At the r²SCAN level, sillimanite (Al2O5Si) shows a formation energy of -3.20 eV/atom. Experimentally, it has a formation enthalpy of -2587.8 kJ/mol, or -3.3525 eV/atom (sillimanite, 298 K, adjusted within uncertainties for consistency among polymorphs, calorimetry and phase equilibria). According to GGA-PBEsol, NaMo6Se8 (sodium molybdenum selenide) (R-3, rhombohedral) has a formation energy of -0.62 eV/atom. At the optB86b-vdW level, Ag4SnSe5 (silver tin selenide) (I4/m, tetragonal) shows a formation energy of -0.13 eV/atom. At the r2SCANh level, BaW2O6 (barium tungsten oxide) (Cmcm, orthorhombic) shows a formation energy of -2.53 eV/atom. At the r2SCAN+rVV10 level, AsMg3N (I4/mcm, tetragonal) (without spin polarization) shows a formation energy of -0.92 eV/atom. According to r2SCAN+rVV10, Mg3ZnS4 (magnesium zinc sulfide) (P-43m, cubic) has a formation energy of -1.46 eV/atom. At the r²SCAN level, S2Te4Zr3 (P3m1, trigonal) shows a formation energy of -1.30 eV/atom. At the HSE06 level, Ba3W2O9 (barium tungsten oxide) (C2/c, monoclinic) shows a formation energy of -2.70 eV/atom. At the r²SCAN level, Gd2Ni7 (R-3m) shows a formation energy of -0.31 eV/atom. According to r2SCAN+rVV10, InAl4As5 (indium aluminum arsenide) (Imm2, orthorhombic) has a formation energy of -0.55 eV/atom. At the r²SCAN level, Zn2TeS (Cm) shows a formation energy of -0.73 eV/atom. At the r²SCAN level, spinel cadmium aluminum selenide shows a formation energy of -0.92 eV/atom. At the r²SCAN level, Nd2Pt3Sn5 (Cmc21) shows a formation energy of -0.84 eV/atom. At the r2SCAN+rVV10 level, BiO9Sb3 (P2_1/m, monoclinic) shows a formation energy of -1.53 eV/atom. According to r2SCAN0, melilite-type strontium zinc silicate has a formation energy of -3.08 eV/atom. At the r²SCAN level, MnNi5As (P4/mmm) shows a formation energy of -0.18 eV/atom.